Simulation summary

Al4As3P (space group P-43m)
functional: PET-OMAD-S+D3(BJ) (machine-learned potential)
shear modulus (VRH average): 37.05 GPa
aggregate Young's modulus Y (VRH): 95.81 GPa
maximum phonon frequency at Γ (simulation cell): 406.6 cm⁻¹
excess enthalpy over a mechanical mixture of F-43m AlAs and F-43m AlP: 3.192 meV/atom
polycrystalline Poisson's ratio ν (Hill average): 0.293
estimated Vickers hardness (empirical correlation): 5.595 GPa

cubic MgZn3O4 (space group P-43m)
functional: DFT (PBEsol)
shear modulus (VRH average): 40.93 GPa
aggregate Young's modulus Y (VRH): 111.8 GPa
excess enthalpy over a mechanical mixture of F-43m ZnO and F-43m MgO: -9.119 meV/atom

triclinic HfZr3O8 (space group P1)
functional: MACE-MPA-0+D3(BJ) (machine-learned potential)
shear modulus (VRH average): 99.29 GPa
aggregate Young's modulus Y (VRH): 257.3 GPa
maximum phonon frequency at Γ (simulation cell): 685.8 cm⁻¹
excess enthalpy over a mechanical mixture of Pca21 ZrO2 and Pca21 HfO2: 1.614 meV/atom
polycrystalline Poisson's ratio ν (Hill average): 0.296
longitudinal sound velocity vl (polycrystalline): 6.997 km/s

BiSbSe3 (space group R3m)
functional: PET-OMat-S+D3(BJ) (machine-learned potential)
shear modulus (VRH average): 19.34 GPa
aggregate Young's modulus Y (VRH): 49.75 GPa
C11: 76.98 GPa
C12: 24.83 GPa
C13: 26.12 GPa
C33: 48.86 GPa

tetragonal CaSnTe2 (space group P4/mmm)
functional: PET-MAD-S 1.6 (machine-learned potential)
shear modulus (VRH average): 24.58 GPa
aggregate Young's modulus Y (VRH): 61.55 GPa
excess enthalpy over a mechanical mixture of Fm-3m SnTe and Fm-3m CaTe: 10.93 meV/atom
polycrystalline Poisson's ratio ν (Hill average): 0.252
longitudinal sound velocity vl (polycrystalline): 3.738 km/s
polycrystalline shear wave velocity: 2.151 km/s

Y2CoAgBi2 (space group R3m)
functional: DFT (PBEsol)
shear modulus (VRH average): 40.83 GPa
aggregate Young's modulus Y (VRH): 104.6 GPa
C11: 130.0 GPa
C12: 56.66 GPa
C13: 53.16 GPa
C33: 129.5 GPa

monoclinic SnGeSi2O8 (space group C2)
functional: MACE-MPA-0 (machine-learned potential)
shear modulus (VRH average): 24.59 GPa
aggregate Young's modulus Y (VRH): 50.40 GPa
maximum phonon frequency at Γ (simulation cell): 1042 cm⁻¹
polycrystalline Poisson's ratio ν (Hill average): 0.025
longitudinal sound velocity vl (polycrystalline): 4.034 km/s
polycrystalline shear wave velocity: 2.816 km/s

InGaS3 (space group R3c)
functional: PET-MAD-S 1.6 (machine-learned potential)
shear modulus (VRH average): 14.33 GPa
aggregate Young's modulus Y (VRH): 40.40 GPa
C11: 123.0 GPa
C12: 79.97 GPa
C13: 39.90 GPa
C33: 115.1 GPa